DFT results

PbCd2Se3 in P-3m1
functional: GGA-PBE
lowest optical phonon at the zone centre (negative if imaginary): 32.12 cm⁻¹

Mg14AgSb in P-6m2, +2% [0001] uniaxial strain
functional: TPSS
density of states within about 0.4 eV of the Fermi level: 0.385 states/eV per atom

MnFe3Ge8 in C222, +2% [010] uniaxial strain
functional: PET-OMat-S (machine-learned potential)
energy relative to the unstrained cell: 3.506 meV/atom
uniaxial stress, positive in tension: 3.759 GPa

ZnSnN2 in R3m, biaxially strained by +2% in the (0001) plane
functional: r²SCAN
strain normal to the (0001) plane: -1.219 %

ZrTiIr4 in F-43m
functional: BLYP
density of states within about 0.2 eV of the Fermi level: 1.107 states/eV per atom

Li2ZnTiH8 in P-1, -3% uniaxial strain along [001]
functional: GGA-PBEsol
hole mass (harmonic mean over directions): 1.208 m_e
energy relative to the unstrained cell: 0.806 meV/atom
uniaxial stress, positive in tension: -0.833 GPa

CrWN2 in P-6m2
functional: GGA-PBE
remark: not the ground state
density of states within about 0.2 eV of the Fermi level: 0.756 states/eV per atom
mean Fermi velocity: 2.403 10⁵ m/s
spin polarisation near the Fermi level: 56.73 %
largest spin moment on one atom: 1.226 μB

ilmenite-type MgSnO3 in R-3, biaxially strained by -1.5% in the (0001) plane
functional: GGA-PBEsol
lattice constant a: 5.200 Å
lattice constant c: 14.26 Å
density: 5.700 g/cm³
mean distance to the nearest neighbour: 2.030 Å
shortest distance from O to its first shell of neighbours: 2.028 Å
longest distance from O to its first shell of neighbours: 2.171 Å
experiment: unstrained MgSnO3 (rhombohedral, R-3): a = 5.234 Å

MoReS4, two-dimensional (2D) nanosheet
functional: GGA-PBEsol
lattice constant a: 3.086 Å
lattice constant b: 5.459 Å
mean distance to the nearest neighbour: 2.380 Å
height between the outermost atoms: 3.292 Å

Al4PSb3 in Cm
functional: GGA-PBE
calculated smallest direct gap: 0.460 eV

GeSi2O6 in C2, -2.4% [100] uniaxial strain
functional: GGA-PBE
energy relative to the unstrained cell: 1.816 meV/atom
uniaxial stress, positive in tension: -1.538 GPa

PbF2, sheet
functional: PET-OMAD-S (machine-learned potential)
remark: without LO-TO splitting
highest zone-center phonon: 242 cm⁻¹